Compound	Symmetry	Theory	Debye temperature (elastic) [K]
HfNb2P4W	Pmm2	PBEsol	475.4
Cd2Pb2S3Se	C2	PBEsol	227.1
CNVZr3	Imm2	PBEsol	514.8
MgO6Zn5	P-3m1	PBEsol	532.1